{"formula": "BaNi3P4O14", "sg": "P21/c", "xc": "HSE06", "theoretical energy band gap [eV]": 5.4}
{"formula": "MoAmO6", "sg": "P21/c", "xc": "r²SCAN", "theoretical energy band gap [eV]": 1.4}